DFT results

compound	case	functional	remark	energy of the transition state relative to the gas-phase reactant [eV]
reaction SiH(CH₃)₃* → SiH(CH₃)₂* + CH₃* on Ru(0001) precovered with 2.5 acac per nm²	1.59 nm² cell, acac: acetylacetonate	rev-vdW-DF2	this method missed its lab check on clean surfaces' barriers; the saddle has no imaginary mode on a rigid slab; any barrier to entering the layer is left out; DFT didn't follow the whole path; an earlier saddle may be higher	0.28
elementary step CH₃CH₂OH* ⟶ CH₂CH₂OH* + H* on an Ir(111) surface precovered with hexafluoroacetylacetonate at 1.9 nm⁻²	1.61 nm² cell, hfac: hexafluoroacetylacetonate	r²SCAN+rVV10//rev-vdW-DF2	the same calculation in rev-vdW-DF2 missed its lab check on clean surfaces' barriers; any barrier to entering the layer is left out	-0.80
the reaction CH3OH* → CH3* + OH* on Mo(110) precovered with 1.1 PhMe per nm²	1.75 nm² cell	RPBE//rev-vdW-DF2	any barrier to entering the layer is left out	0.82
reaction HI* → H* + I* on Rh(111) precovered with 1.9 (MeCp) per nm²	slab area 1.57 × 10⁻¹⁴ cm² per cell	RPBE//rev-vdW-DF2	any barrier to entering the layer is left out; the saddle is mainly another motion than the bond's breaking	0.16